Computed values

With transition-state theory on optB88-vdW//r2SCAN+rVV10, we obtain for the reaction O-H* + Hf(OtBu)4 → O-Hf(OtBu)3* + tBuOH (Hf(OtBu)4 = tetrakis(tert-butoxo)hafnium) at a full inhibitor layer of (dimethylamino)trimethylsilane (bound by SiMe3(NMe2) + H* → SiC3H9* + C2H7N; 2.5 per nm²) on a-HfO2 with an OH site density of 6.7 sites/nm² (1.19 nm² cell, gas at 10 Pa) (remark: not checked against measurements; a surface atom is drawn up, over an unknown barrier; an unconfirmed saddle; crowded by its periodic images; one patch of a glass that a learned potential made; the top may be a constrained point on the way into the layer; with estimated vibrations) a base-10 logarithm of the per-site net rate in s⁻¹ at 150 °C, assuming no competing reactions of -6.7, a base-10 logarithm of the per-site net rate in s⁻¹ at 250 °C, assuming no competing reactions of -6.7 and a base-10 logarithm of the per-site net rate in s⁻¹ at 350 °C, assuming no competing reactions of -6.6.